Simulation summary

When a P atom (bonded to 2 Ru and 2 Al of the surface) of reacted PCl3 (split into P (on Al and Ru) and 3 × Cl (on Al and Ru)) on bare RuAl(110) (coverage 1.00 per nm²) is calculated with PBEsol ΔSCF on r2SCAN+rVV10 geometries (remark: not checked against measurements; other products may be lower), the EB(P 2p3/2) + Φ(adsorbate-free surface) − EB(P 2p3/2 of P bonded to 3 Cl in gas-phase PCl3) is -6.21 eV.